According to PET-OMat-S (machine-learned potential), CsKGe$_2$P$_2$ [P3m1, No. 156] has an isotropic shear modulus μ (Hill approximation) of 20.74 GPa, an E$_{VRH}$ of 51.13 GPa, an elastic tensor component C$_{11}$ of 61.22 GPa, an elastic tensor component C$_{12}$ of 20.81 GPa, an elastic tensor component C$_{13}$ of 15.70 GPa and an elastic tensor component C$_{33}$ of 60.37 GPa.
According to DFT (LDA), YZn$_2$In [Cmcm, No. 63] has a calculated band gap of 0.00 eV.
At the DFT-r2SCAN level, Sc$_2$CrNi$_9$ [P4/mmm, No. 123] (under uniaxial strain of +0.5% in the [001] direction) shows a magnetization M of 0.08 Bohr magnetons per atom.
At the DFT-r2SCAN level, Sr$_4$AuCd$_3$ [Pmm2, No. 25] shows a density of electronic states g(E) within roughly 0.2 eV on either side of the Fermi level of 0.795 states/eV per atom.
According to DFT-r2SCAN, GaSnBi [I4mm] (+1% biaxial strain in the (100) plane, other dimensions held) has a density of electronic states g(E) within roughly 0.2 eV on either side of the Fermi level of 0.493 states/eV per atom, a mean magnitude of the group velocity on the Fermi surface of 11.11 10⁵ m/s, a strain energy of 1.670 meV/atom and a half-trace of the in-plane stress tensor (compression negative) of 0.943 GPa.
At the r²SCAN+D3(BJ) level, carbon diselenide [P4$_2$/mnm, No. 136] (pressure: 2 GPa, input structure: P42/mnm) shows a volume of 25.2 Å³ per atom.
According to HSEsol, V$_2$Al [I4/mmm, No. 139] has a calculated band gap of 0.00 eV.
According to LC-ωPBE, Y3O4At [P4/mmm] has a lowest photon energy hν with α ≥ 10 μm⁻¹ of 9.462 eV, a reflectance R at λ = 589 nm of 7.713 %, a refractive index at 589 nm of 1.769, an extinction coefficient at 589 nm of 0.000, a refractive index at 193 nm of 1.906 and an extinction coefficient at 193 nm of 0.000.
According to DFT-PBEsol, Pb$_3$Ge$_3$S$_2$Se$_4$ [P-3m1, No. 164] has an isotropic shear modulus μ (Hill approximation) of 37.75 GPa, an E$_{VRH}$ of 93.99 GPa, an elastic tensor component C$_{11}$ of 106.6 GPa, an elastic tensor component C$_{12}$ of 25.15 GPa, an elastic tensor component C$_{13}$ of 48.56 GPa and an elastic tensor component C$_{33}$ of 96.44 GPa.
At the DFT-PBEsol level, Zr$_2$N$_2$Te [Immm, No. 71] shows a K$_0$ of 117 GPa.
According to DFT-r2SCAN, ZrSi$_4$C$_5$ [P3m1, No. 156] has a calculated band gap of 1.26 eV.
At the rev-vdW-DF2 level, PtCuO4 [I41md] (remark: doubtful: it includes the strain energy of another functional's geometry) shows an E$_f$ of -0.54 eV atom⁻¹.
According to WC, VAu$_3$ [Pm-3m, No. 221] (spin arrangement: tetrahedral) has a density of electronic states g(E) within roughly 0.4 eV on either side of the Fermi level of 1.261 states/eV per atom, a maximum local spin moment of 2.444 μ_B and a relative energy (FM start = 0) of 133.8 meV per V atom.
At the DFT-PBEsol level, Sc$_4$Co$_2$NiZn [R-3m, No. 166] (ε = +4.5% along [1-100], all other strain components zero) shows a calculated band gap of 0.00 eV.
According to HISS, IrSnTe$_4$ [C2/m, No. 12] (ordered, space group P2/m, 0% unlike pairs) has a calculated band gap of 0.00 eV.
According to MACE-MPA-0 (machine-learned potential), Au7Cu2In2 [C2/m] has an E$_f$ of -0.01 eV atom⁻¹.
At the DFT-PBEsol level, KSrCO$_3$F [P-6m2, No. 187] shows a static ε$_r$ of 13.2.
At the HSE06+D3 level, n-butane (C$_4$H$_{10}$) (at 3 GPa) shows a calculated band gap of 9.01 eV.
According to DFT-r2SCAN, Pu$_2$O$_2$Se [P-3m1, No. 164] has a maximum local spin moment of 4.963 μ_B.
At the DFT-PBEsol level, Pb$_3$GeO [Pm-3m, No. 221] shows a v$_L$ (polycrystal) of 3.037 km/s, a v$_t$ (polycrystal) of 1.446 km/s and a Θ$_D$ (elastic) of 167.9 K.
According to DFT-r2SCAN, Hf$_3$Zr$_2$MnGaSb$_2$ [Amm2, No. 38] (ferromagnetic (100) planes stacked antiferromagnetically) has a magnetization M of 0.00 Bohr magnetons per atom.
According to PET-OMat-S (machine-learned potential), MnNi2As [P4/mmm] (-0.8% biaxial strain in the (001) plane) has a strain energy of 0.703 meV/atom and a half-trace of the in-plane stress tensor (compression negative) of -1.158 GPa.
At the PET-OMAD-S (machine-learned potential) level, In$_5$Al$_2$N$_3$As$_4$ [R3m, No. 160] shows an E$_f$ of -0.03 eV atom⁻¹.
In the lab, unstrained AgAlSe2 (chalcopyrite, I-42d) shows a band gap of 2.55 eV. At the DFT-PBEsol level, silver aluminium diselenide [P-4m2, No. 115] (under biaxial strain of +1.5% in the (001) plane) shows a calculated band gap of 0.58 eV.